* Pd6MnCoPt2Ni14 (Fmm2): PET-OMat-S (machine-learned potential) volume 12.5 Å³ per atom
* Sr4RhAg2 (C2/m), (110) surface, 4.4 Å film: r²SCAN γ_surf 0.60 J/m2